Calculated properties

According to rVV10, C2H6Cl5TaTe [Cmc21] has a calculated bandgap of 1.67 eV. According to PBE0-1/3, W2Mo2S5Te3 [P3m1] (-2.4% [11-20] uniaxial strain, lateral dimensions fixed) has a calculated bandgap of 1.73 eV. According to HSE06, Sr3Mg2P4 [C2/m] (biaxially strained by +2% in the (100) plane, cell otherwise fixed) has a calculated bandgap of 0.55 eV. According to PBEsol, KInO2 [R-3m] (lattice parameters set to KPrO2 values) has a calculated bandgap of 1.24 eV.